| Crystal | Symmetry | System | Functional | Remark | Mean electron mass [electron masses] | expt. |
|---|---|---|---|---|---|---|
| cesium bismuth bromide | P-3m1 | uniaxially strained by +3% along [1-100] | DFT-PBEsol | - | 0.38 | - |
| Pb2B2O5 | P-1 | - | DFT-PBEsol | - | 0.64 | - |
| ordered SnS$_{0.75}$Se$_{1.25}$ | Cm | - | r2SCAN+D3(BJ)-ATM | doubtful | 0.31 | - |
| Ba$_{2}$ZrTiO$_{6}$ | P4mm | biaxially strained by -1.2% in the (001) plane | DFT-PBE | doubtful | 0.71 | - |
| Ga$_{2}$Al$_{3}$BN$_{6}$ | Cm | - | DFT (LDA) | - | 0.34 | - |
| GeTiO$_{4}$ | P6$_{3}$mc | - | DFT (LDA) | - | 4.04 | - |
| GaIn$_{2}$N$_{3}$ | P-3m1 | in the AlIn$_{2}$N$_{3}$ lattice | DFT-PBE | doubtful | 0.09 | - |
| Cd$_{3}$Zn$_{2}$S$_{3}$Se$_{2}$ | Cm | under uniaxial strain of +2.25% in the [001] direction, other dimensions fixed | DFT-r2SCAN | - | 0.14 | - |
| fluorite-type magnesium fluoride | - | under uniaxial strain of -3% in the [110] direction, other dimensions fixed | vdW-DF-cx | - | 0.49 | - |
| BC8 carbon | - | biaxially strained by +2.4% in the (110) plane, cell otherwise fixed | rSCAN | - | 0.40 | unstrained C (diamond, Fd-3m): electron mass = 0.386 m_e (single crystal, conductivity, time-resolved cyclotron resonance) |
| ordered WS$_{0.75}$Se$_{1.25}$ | Cm | biaxially strained by +0.75% in the (100) plane | GFN1-xTB (tight binding) | doubtful | 0.67 | - |
| Ga2AsCl | Pmn21 | +2% biaxial strain in the (001) plane, other dimensions held | DFT-PBEsol | doubtful | 0.22 | - |
| RbAuSe | Cmcm | biaxially strained by +1.6% in the (100) plane | DFT-r2SCAN | - | 0.40 | - |
| Y$_{2}$C$_{2}$N$_{4}$O | C2/c | biaxially strained by -0.5% in the (001) plane | DFT-PBE | doubtful | 1.73 | - |
| ordered GaP$_{0.25}$As$_{0.75}$ | P3m1 | under 3 GPa | TASK | - | 0.19 | GaP0.25As0.75 (alloy, F-43m): electron mass = 0.15 m_e (5.7e+18 carriers per cm³, 300 K, n-type, reflectivity and Faraday rotation) |
| W4Se7Te | Cm | +0.8% uniaxial strain along [010] | GFN1-xTB (tight binding) | doubtful | 0.60 | - |
| Ba$_{2}$Zr$_{6}$BCl$_{17}$ | I4/m | biaxially strained by -2.4% in the (110) plane | DFT-PBEsol | doubtful | 2.16 | - |
| ordered AlP$_{0.5}$As$_{0.5}$ | R3m | uniaxially strained by +3% along [0001] | PBE+D3(BJ) | - | 0.33 | - |
| KLiTa$_{2}$O$_{6}$ | R32 | - | DFT-r2SCAN | - | 0.51 | - |
| cubic strontium stannate | Pm-3m | - | DFT-PBE | - | 0.19 | - |
| Sc$_{2}$Ge$_{2}$Se$_{5}$ | P-3m1 | - | rev-vdW-DF2 | - | 0.24 | - |
| Al$_{5}$InGa$_{2}$Sb$_{2}$As$_{6}$ | Pm | under uniaxial strain of +2% in the [010] direction, other dimensions fixed | DFT-PBE | - | 0.06 | - |
| Y$_{2}$InGaO$_{6}$ | R3 | under 8 GPa | DFT-r2SCAN | - | 0.38 | - |
| ordered In$_{0.8}$Ga$_{0.2}$P | Imm2 | under uniaxial strain of +3% in the [001] direction, other dimensions fixed | DFT-PBE | doubtful: the gap is so narrow that the bands may be inverted | 0.03 | - |
| B$_{2}$PN | P-4m2 | - | DFT-PBEsol | doubtful: the gap is so narrow that the bands may be inverted | 0.23 | - |
| sodalite-type Cd$_{4}$Al$_{6}$O$_{12}$S | - | uniaxially strained by -1% along [111] | DFT-PBE | - | 0.38 | - |
| Ca$_{3}$SnBr$_{8}$ | P3m1 | - | DFT (LDA) | - | 0.48 | - |
| ordered PtSe$_{0.25}$S$_{1.75}$ | - | freestanding sheet, strained +2% along both in-plane axes | DFT-r2SCAN | - | 0.56 | - |
| KH2PO3Te | Cm | -1.2% uniaxial strain along [010] | DFT-PBEsol | - | 0.60 | - |
| CdMgSSe | P3m1 | biaxially strained by +0.5% in the (11-20) plane | DFT-PBE | - | 0.17 | - |
| Sr$_{2}$BiTaO$_{6}$ | Pmm2 | - | r2SCAN+rVV10 | - | 2.48 | - |
| ZrTiO4 | I41/amd | +1.5% biaxial strain in the (100) plane, other dimensions held | DFT (LDA) | - | 1.23 | - |